BN [F-43m], C on N's site, charge 0, spin 1/2, about C3v symmetry, nucleus: B with 1 C at 1.56 Å and 3 N at 1.56 to 1.59 Å, 1.56 Å from the atom with the most spin, mean of 3 alike; HSE (remark: in a test radical the isotropic part was over 25% off the all-electron value); smallest-magnitude ¹¹B A-tensor principal component: -3.64 MHz; ¹¹B principal hyperfine component A2 (intermediate in magnitude): -11.4 MHz; ¹¹B principal hyperfine component Azz (largest in magnitude): -12.3 MHz; core-polarization contribution to the ¹¹B isotropic hyperfine coupling constant: -0.02 MHz